DFT results

formula  space group  system  method  remark  result
Al(C2H5)F2 adsorbed on Al-terminated Al3Ti(110)  -  -  detailed balance with unit sticking on rev-vdW-DF2  this method missed its lab check on binding energies  lg(k$_{des}$/s⁻¹) at T = 200 °C -1.9; lg(k$_{des}$/s⁻¹) at T = 300 °C 1.5; lg(k$_{des}$/s⁻¹) at T = 400 °C 3.9
[RuF3(H2O)3]⁺/⁰ couple in water  -  -  ωB97M-V/SMD//B3LYP-D4 with 12 explicit outer waters  the method's mean absolute error on like measurements is 0.19 V  standard half-cell reduction potential versus SHE 1.41 V
HfO$_{2}$ in the tetragonal P42/nmc phase with 6.25% lanthanum and 6.25% niobium substitution on the cation sublattice  -  epitaxial constraint: polar phase (001), biaxial strain 0%, orientation of lowest energy for this phase, 1 SQS, Hf$_{28}$La$_{2}$Nb$_{2}$O$_{64}$  r2SCAN+rVV10  the tetragonal cell is distorted, and is tetragonal only on average  crystal density 9.933 g/cc; ω$_{eff}$ of the polar phonons 161 cm-1
silicon-I  -  nitrogen–germanium complex (N$_{\mathrm{i}}$–Ge$_{\mathrm{Si}}$), charge 0, spin 1/2, about Cs symmetry, nucleus: Si with 1 N at 1.73 Å and 3 Si at 2.29 to 2.66 Å, with the most spin  HSE06 hybrid DFT  the isotropic part lacks core polarization  isotropic hyperfine interaction with the ²⁹Si nucleus -170 MHz; axial component b of the ²⁹Si hyperfine tensor (A∥ = a + 2b) -49.7 MHz
pristine Ru(0001)  -  F atom (in F5W; bonded to W, and to Ru of the surface; F-W 1.97 Å, F-surface Ru 2.21 Å; one of 2 alike) of the adsorbed product of the step WF6 → WF5* + F*, surface coverage 0.99 nm⁻²  r2SCAN on r2SCAN+rVV10 geometries  the product may have lower forms  atoms-in-molecules (AIM) charge on F in the ground state -0.65 e; Bader atomic charge q(F) in the core-hole final state, hole charge counted -0.02 e; number of electrons gained by the adsorbate on core-hole formation from Bader analysis, which overestimates the charge transfer 0.65
substitutional Mg on the Ti site in amorphous Ti$_{42}$Si$_{8}$N$_{50}$  -  averaged over sites  RPBE on r2SCAN geometries  not checked against measurements; a learned potential made the glass; some hops don't start from their lowest state; other atoms move most in some hops; some hops differ from the host atom's; only 2 sites gave a value; sites were chosen for an easy hop of the host's atom  difference in vacancy-mediated diffusion activation energy from Ti self-diffusion, taken as barrier difference less vacancy binding energy -0.52 eV
amorphous InGaZnO4  -  Zn atom (neighbours O at 1.89, 1.89 and 1.98 Å; H at 1.70 Å; nearest metal Ga at 3.12 Å; 1.7 Å from the defect) at interstitial H (charge 0; as H on metal; nearest metals Zn at 1.7 Å, Zn at 1.7 Å, Ga at 3.1 Å, Ga at 3.2 Å and Zn at 3.4 Å)  HSE06 on r2SCAN geometries  a learned potential made the glass; the structure isn't a minimum in HSE06; the isotropic part lacks core polarization; this form is never the stable one in HSE06  ⁶⁷Zn isotropic hyperfine parameter A$_{iso}$ -52.8 MHz; principal ⁶⁷Zn HFCC (smallest in magnitude) -31.4 MHz; principal ⁶⁷Zn HFCC (middle in magnitude) -60.6 MHz; ⁶⁷Zn hyperfine coupling A$_{zz}$ (largest-magnitude principal value) -66.3 MHz
NiSi$_{2}$ (nickel disilicide)  Fm$\bar{3}$m  substrate-free layer, 0.62 nm thick, parallel to the (111) plane, 6 atomic planes, both surfaces ending in Si 0.78 Å above the adjacent Ni plane as cut, ordered O overlayer adsorbed on the upper surface at a coverage of 8 atoms nm⁻²  r2SCAN meta-GGA  this method missed its lab check on elements' work functions  work function Φ averaged over both faces 5.45 eV
aqueous cleavage of the Si-H bond of Si(SiH3)(PH2)(OH)-H (a cluster model of silicon with phosphorus) by HF2⁻  -  with 3 extra explicit water molecules and 1 M etchant, via an associative route  DLPNO-CCSD(T)/CBS//B3LYP-D4 plus ωB97M-V/SMD solvation  this method missed its lab check  Gibbs energy change ΔG for forming the prereaction complex from the separated reactants at 25 °C 26.5 kJ/mol; relative Gibbs energy of TS1 (Si-F formation, 25 °C, separated reactants taken as zero) 61.4 kJ/mol; free energy ΔG of the reaction intermediate referenced to infinitely separated reactants (adduct, 25 °C) 39.4 kJ/mol; ΔG(separated reactants → TS2) for Si–H bond cleavage with transfer of H at 25 °C 64.3 kJ/mol; Gibbs energy ΔG of the post-reactive complex relative to the reactants at infinite separation (25 °C) -80.2 kJ/mol
gaseous toluene  -  -  r2SCAN-D4//ωB97X-D3(BJ)  this method's mean absolute error is over its lab check's limit  ionisation energy (vertical) 8.73 eV
Cl-covered Ge(111)  -  reaction GeH4(g) + Cl* → H* + GeH3Cl(g) (exchange with a surface group; the two bonds swap partners) at a surface Ge atom, 1.25 nm² cell  r2SCAN+rVV10  -  bond distance of the new H-Ge bond in the product state 1.53 Å
4H-silicon carbide  -  substitutional chlorine on the carbon site, 4H, C(h) site, q = +3  r2SCAN meta-GGA  -  Cl displacement from the ideal lattice site 0.01 Å